{"compound": "MoN2", "space_group": "P-6m2, no. 187", "method": "the study of doping limits (r2SCAN, against HSE06's band edges)", "n-type doping limit below the conduction band minimum [eV]": -0.86, "p-type doping limit above the VBM [eV]": -1.76, "lesser of the p-type doping limit above E_V and the n-type doping limit below E_C [eV]": -1.76}
{"compound": "ErTaO4", "space_group": "C2/c", "method": "r2SCAN", "remark": "4f moments left out", "total magnetic moment per atom [μB/atom]": 0.00}